Computed values

We ran DFT (r2SCAN) on Li2MgSi2Te2Se4 (P1) and found that its density is 3.78 g/cc, its ΔE vs. competing phases is 61 meV atom⁻¹ and its cohesive energy per atom is 3.42 eV per atom.

We ran DFT (r2SCAN) on AgBF4 (I-4) and found that its ΔHf is -2.49 eV per atom.

We ran DFT (r2SCAN) on Ni5Cu6Ga (P63) and found that its bulk modulus K is 185 GPa.

When PtZn3 (116) (I4/mmm) is calculated with DFT (r2SCAN), the electron work function is 4.49 eV.

We ran DFT (r2SCAN) on the (111) surface of Li2PdSn (F-43m) (remark: on the second side of (111), nearest to Pd) and found that its energy barrier for dissociating gaseous H2 on the surface (r²SCAN) is 0.12 eV.

When LaSb3O9 (P21/m) is calculated with DFT (r2SCAN), the net magnetic moment μ is 0.00 μB/atom.

When C incorporated on the N sublattice (C_{N}) in Ga3AlN4 (Cmc21) is calculated with the study of a defect (r2SCAN+rVV10, along one configuration coordinate), the room-temperature spectral width of the acceptor emission is 0.45 eV and the Huang–Rhys parameter S of the defect center is 6.9.

When PbMn15S16 (R-3m) is calculated with hybrid DFT (HSE06), the calculated E_gap is 2.03 eV.

When Ag16MnAl7SiB7O32 (P1) is calculated with DFT (r2SCAN), the density is 6.01 g/cc, the ΔE vs. competing phases is 104 meV atom⁻¹ and the cohesive energy per atom is 5.16 eV per atom.

We ran DFT (r2SCAN) on Hf4O5 (001) (I4/m) and found that its electron work function is 2.15 eV.

We ran hybrid DFT (HSE06) on CsKSn2O3 (R-3m) and found that its net magnetic moment μ is 0.00 μB/atom.

We ran DD-RSH-CAM with spin-orbit coupling on Zn2Sn5P8 (P-42m) and found that its calculated energy by which the lowest direct gap exceeds the band gap with the DD-RSH-CAM functional is 0.00 eV.

When Cd4Se3S (P-43m) is calculated with DFT (r2SCAN), the ΔHf is -0.77 eV per atom.

We ran the study of doping limits (r2SCAN, against HSE06's band edges) on Ag2MgGeO4 (I-4) and found that its n-type Fermi-level pinning position below the conduction band edge is -0.13 eV, its p-type doping limit above the VBM is 0.68 eV and its lower of the n-type and p-type doping limits is -0.13 eV.

When Hf5GaSb3 (P63/mcm) is calculated with DFT (r2SCAN), the bulk modulus K is 128 GPa.

When a neutral vacant O site (Va_{O}) in Tl12Ru12O41 (I-4m2) is calculated with DFT (r2SCAN), the change in net magnetic moment per vacancy is 0.00 Bohr magnetons.

When ZrTaPd6 (P63/mmc) is calculated with DFT (r2SCAN), the ΔHf is -0.63 eV per atom.

When Ba3Cu2Ge2O3 (I4/mmm) is calculated with r2SCAN+rVV10, the density is 6.45 g/cc, the ΔE vs. competing phases is 61 meV atom⁻¹, the cohesive energy per atom is 4.84 eV per atom and the density of states at the Fermi energy is 0.15 per eV per atom.

We ran DFT (r2SCAN) on KGaW6Te6 (P-6) and found that its ΔHf is -0.21 eV per atom.

We ran DFT (r2SCAN) on the (312) surface of Sc5Pd9ZnSn4 (I-4) and found that its surface energy is 1.26 J/m^2.

We ran r2SCAN+rVV10 on ZnGa2TeSe3 (P1) and found that its bulk modulus K is 44 GPa.

When NaNi2Ge2 (001) (I4/mmm) (spin-restricted) is calculated with DFT (r2SCAN), the electron work function is 2.49 eV.

When Si16C15N (Cm) is calculated with HSEsol, the ΔHf is -0.30 eV per atom.

When AgTaF8 (Cmcm) is calculated with hybrid DFT (HSE06), the calculated E_gap is 2.76 eV.

When NdSc7Hf8N16 (R-3m) is calculated with DFT (r2SCAN), the ΔHf is -2.04 eV per atom.

We ran DFT (r2SCAN) on LaCuOTe (P4/nmm) and found that its cell volume per atom is 20.5 Å³/atom.

We ran DFT (r2SCAN) on LiSrCaAlSbSe2 (R-3m) and found that its net magnetic moment μ is 0.00 μB/atom.

When Ce4C3N (Pm-3m) is calculated with DFT (r2SCAN), the ΔHf is -0.58 eV per atom.

When Ga3Mo6N4 (P-6m2) is calculated with DFT (r2SCAN), the calculated E_gap is 0.00 eV.

We ran r2SCAN0 on K8Na7RuC16 (Pm) and found that its cell volume per atom is 18.5 Å³/atom.

When Li4GaAl3O8 (R-3m) is calculated with an optimally tuned hybrid with spin-orbit coupling, the calculated E_gap is 9.06 eV.

When Li15CuNb2O15 (C2/m) is calculated with DFT (r2SCAN), the cell volume per atom is 9.3 Å³/atom.